First-principles data

When an O atom (bonded to 1 In, 1 Ga and 2 Zn; 2.87 Å from the defect) at an O vacancy holding one H (charge +1; as H on metal; the missing O was bonded to 1 In, 1 Ga and 2 Zn; nearest metals Ga at 1.9 Å, Zn at 2.3 Å, In at 2.5 Å, Zn at 2.6 Å and Ga at 3.2 Å) in In-Ga-Zn oxide (amorphous, 3:2:1 metal atomic ratio) is calculated with LAK on r²SCAN geometries (remark: such values missed their lab check; a learned potential made the glass; includes a lasting rearrangement of the glass), the C_Q(¹⁷O) is -1.94 MHz.
We ran DFT (r2SCAN) on an O atom (bonded to 4 Ga; 2.27 Å from the defect) at an O vacancy (charge +2; the missing O was bonded to 1 In and 2 Ga; nearest metals Ga at 2.3 Å, Ga at 2.4 Å, In at 2.6 Å, Zn at 2.8 Å and Ga at 3.1 Å) in In-Ga-Zn oxide (amorphous, 2:3:1 metal atomic ratio) (remark: such values missed their lab check; a learned potential made the glass; includes a lasting rearrangement of the glass) and found that its C_Q(¹⁷O) is 3.91 MHz and its quadrupole asymmetry parameter η is 0.56.